DFT results

According to rev-vdW-DF2, Ir(100) with one Ir atom 3.8 Å below the surface replaced by Ag (remark: this method missed its lab check on pure metals; the real surface reconstructs, unlike this one) has a substitution energy (Ag taken from solid Ag, Ir returned to solid Ir) of 1.38 eV. At the PBE0-D3(BJ)/SMD//B3LYP-D4 level, the aqueous cleavage of the Si-O bond of Si(OSiH3)2(OCH3)-OSiH3 (a cluster model of SiO2) by OH⁻ (3 further explicit waters, etchant at 1 mol/L, associative path) (remark: this method missed its lab check) shows a Gibbs energy barrier at 25 °C (largest rise from the reactants or any minimum reached first) of 61.8 kJ/mol and a log10 of the Eyring rate per bond in s⁻¹ (25 °C, 1 mol/L of etchant) of 2.0. According to PBEsol ΔSCF on r²SCAN+rVV10 geometries, a surface Mo atom (bonded to 2 H, O and 10 Mo; 1.1 Å below the adsorbate-free surface's top heavy atom) beside the adsorbed product of the step H2 → H* + H* (H2 dissociates at a bond to H) on Mo(110), with half a layer of O in threefold hollows (2×1) (coverage 0.89 per nm²) (remark: the product may have lower forms) has a core-level Mo 3d5/2 binding energy (from the Fermi level, calibrated to one measured line) of 228.09 eV and a core-level Mo 3d5/2 binding-energy shift (relative to the substrate's own line) of 0.20 eV. At the r²SCAN+rVV10 level, the reaction BuCHCH2 → C6H11* + H* (by C-H scission; BuCHCH2 = 1-hexene) on bare W(110) slab (surface cell area 1.13 nm²) shows a Bader charge of the reacting W atom at the transition state of 0.35 e, a Bader charge of the reacting C atom at the transition state of -0.12 e and a Bader charge of the reacting H atom at the transition state of -0.18 e.